When C18H24N6O6S2 [#2] is calculated with r²SCAN+rVV10 shifted to the HSE06 gap, the direct absorption edge (α = 1 μm⁻¹) is 3.82 eV, the calculated optical absorption onset relative to Eg is 0.00 eV, the direct absorption edge (α = 10 μm⁻¹) is 3.97 eV, the direct absorption coefficient at 589 nm is 0.00 per μm and the ideal solar conversion efficiency of a 0.5 micron thick PV cell without phonon-assisted absorption is 0.2 %.
When Y3ZrSb4 [#65] is calculated with r²SCAN+rVV10, the small-sphere absorption in water over the 400–700 nm range is 13 μm²/μm³ and the small-sphere absorption in water over the 700–1350 nm range is 6.3 μm²/μm³.
When HfNi9Si2 [#123] is calculated with r²SCAN, the DOS at EF with SOC is 0.39 per eV per atom and the atomization energy per atom with SOC is 5.14 eV per atom.
We ran r²SCAN+rVV10 on lead(II) thiocyanate (Pb(SCN)2) [#15] and found that its mean atoms-in-molecules (AIM) charge on Pb is 1.37 e, its mean atoms-in-molecules (AIM) charge on C is 0.53 e, its mean atoms-in-molecules (AIM) charge on N is -1.42 e and its mean atoms-in-molecules (AIM) charge on S is 0.20 e.
When SrCa2AuN [#123] is calculated with r²SCAN, the unscreened Drude plasma frequency ħω_p is 3.34 eV, the lowest volume plasmon energy Ep is 6.42 eV, the absorptance averaged over the solar spectrum in the opaque limit is 55 %, the light transmittance τv of a 10 nm layer is 73 %, the width of the hyperbolic region is 0.00 eV and the mean imaginary part of the interband dielectric function from 800 to 2500 nm is 13.
We ran r²SCAN on Rh2Zn2B [#127] and found that its electric field gradient Vzz at B is 2.55 ×10²¹ V/m², its ηQ(B) is 0.00, its magnitude of e²qQ/h at the B site is 2.50 MHz and its frequency of the uppermost B NQR line is 1.25 MHz.
We ran r²SCAN on Mn5Ni [#38] and found that its C44 is 51.2 GPa, its C55 is 43.5 GPa and its C66 is 52.5 GPa.
When Pd5Si3 [#15] is calculated with r²SCAN, the ρλ figure of merit along the worst transport axis is 28.0 ×10⁻¹⁶ Ω m².
We ran r²SCAN on CuTi5S10 [P-1] and found that its C44 is 40.5 GPa, its C55 is 50.1 GPa, its C66 is 29.1 GPa, its C14 is 6.9 GPa, its C15 is -3.0 GPa and its C16 is 4.9 GPa.
We ran r²SCAN on NiCu3 [Fm-3m] and found that its perceptual lightness L* is 84, its color coordinate a* is 0.00, its b* coordinate in CIELAB colour space is 4 and its chroma (C*ab) is 4.
We ran r²SCAN on Mo3Ru2N [#213] and found that its Mo 4d PDOS at EF (states/eV/Mo atom) is 1.00, its Ru 4d PDOS at EF (states/eV/Ru atom) is 1.12 and its N 2p PDOS at EF (states/eV/N atom) is 0.15.
When Zr4MnN2 [#63] is calculated with r²SCAN, the plasma frequency is 2.39 eV, the √⟨v_F²⟩ is 2.84 ×10⁵ m/s, the resistivity–mean free path product (ρλ) is 25.5 ×10⁻¹⁶ Ω m², the smallest principal plasma frequency is 1.46 eV, the ωp,max is 3.39 eV and the best-axis ρλ is 13.6 ×10⁻¹⁶ Ω m².
When La4Ga3 [#148] is calculated with r²SCAN, the C15 is 5.6 GPa.
We ran r²SCAN+U+rVV10 on FeCrO2F2 [#25] and found that its net magnetization is 0.00 μB per atom.
When SrLa2In2 [P4/mbm] is calculated with r²SCAN, the atomic volume is 35.3 A^3/atom.
We ran r²SCAN on FeRh6Cu [P4/mmm] and found that its plasma frequency is 6.14 eV, its √⟨v_F²⟩ is 4.44 ×10⁵ m/s, its resistivity–mean free path product (ρλ) is 6.44 ×10⁻¹⁶ Ω m², its smallest principal plasma frequency is 5.94 eV, its ωp,max is 6.24 eV and its best-axis ρλ is 6.25 ×10⁻¹⁶ Ω m².
We ran r²SCAN+rVV10 shifted to the HSE06 gap on Y2AgAuSe4 [P-6m2] and found that its n(0) is 2.40, its high-frequency relative permittivity is 5.76, its n(589 nm) is 2.57, its double refraction at long wavelengths is 0.280, its Δn at 589 nm is 0.334 and its direct absorption edge (α = 1 μm⁻¹) is 3.28 eV.
When Mn3Al [#139] is calculated with r²SCAN, the ΔEf is -0.19 eV per atom.
We ran r²SCAN+rVV10 on Na2Cu2NpTe4 [#2] and found that its magnitude of the Np spin magnetic moment with spin-orbit coupling is 3.17 Bohr magnetons.
When Ta2Ni3Pt4 [C2/m] is calculated with r²SCAN, the ΔEf is -0.57 eV per atom.
We ran r²SCAN shifted to the HSE06 gap on Li4HfTiO6 [#5] and found that its refractive index at 589 nm normal to the ab plane is 1.94, its refractive index along the b axis at 589 nm is 2.03 and its index of refraction for a-polarized light (589 nm) is 2.04.
When LaRh2Sn [R-3m] is calculated with r²SCAN, the density of electronic states at εF is 0.48 per eV per atom.
When Rh6Zn5Sn [Cmmm] is calculated with r²SCAN, the DOS at EF with SOC is 0.34 per eV per atom.
We ran r²SCAN+rVV10 on Ru2I3Br3 [#6] and found that its electric field gradient Vzz at Ru is 14.6 ×10²¹ V/m², its ηQ(Ru) is 0.29, its magnitude of e²qQ/h at the Ru site is 163 MHz and its frequency of the uppermost Ru NQR line is 48.0 MHz.
When Li2CaNiF6 [#146] is calculated with r²SCAN+U, the mean atoms-in-molecules (AIM) charge on Li is 0.92 e, the mean atoms-in-molecules (AIM) charge on Ca is 1.68 e, the mean atoms-in-molecules (AIM) charge on Ni is 1.49 e and the mean atoms-in-molecules (AIM) charge on F is -0.83 e.
We ran r²SCAN+U on Cu7V6O19 [P-1] and found that its bulk/shear modulus ratio is 4.04, its longitudinal wave speed cL is 6.22 km s⁻¹, its shear wave velocity is 2.68 km s⁻¹, its average acoustic velocity is 3.03 km s⁻¹, its θD is 412 K and its minimum lattice contribution to the thermal conductivity is 1.3 W/(m K).
When Ba2PdAu3 [#25] is calculated with r²SCAN, the C11 is 57.5 GPa, the C12 is 32.9 GPa, the C13 is 32.7 GPa, the C22 is 94.2 GPa, the C23 is 68.5 GPa and the C33 is 93.6 GPa.
When CaAu2Sn [#225] is calculated with r²SCAN, the DOS at EF with SOC is 0.36 per eV per atom.
When Cs2Al2Si3O10 [Fdd2] is calculated with r²SCAN, the Cs 5p electron count per atom (filled states) is 5.9, the centroid of the occupied Cs 5p PDOS (E_VBM = 0) is -6.10 eV, the Al 3p electron count per atom (filled states) is 0.7, the centroid of the occupied Al 3p PDOS (E_VBM = 0) is -3.41 eV, the Si 3p electron count per atom (filled states) is 0.9 and the centroid of the occupied Si 3p PDOS (E_VBM = 0) is -4.06 eV.
When CeEuCuTeSe2 [#63] is calculated with r²SCAN+rVV10, the mean atoms-in-molecules (AIM) charge on Ce is 1.72 e, the mean atoms-in-molecules (AIM) charge on Eu is 1.47 e, the mean atoms-in-molecules (AIM) charge on Cu is 0.19 e, the mean atoms-in-molecules (AIM) charge on Te is -1.03 e and the mean atoms-in-molecules (AIM) charge on Se is -1.18 e.
When Li2VCl4 [Cmmm] is calculated with r²SCAN+U, the valence-band separation Ev1 − Ev2 within the VBM spin channel is 0.00 eV.
We ran r²SCAN on Tb2NiAs2 [P63/mmc] and found that its mean imaginary part of the interband dielectric function from 800 to 2500 nm is 14.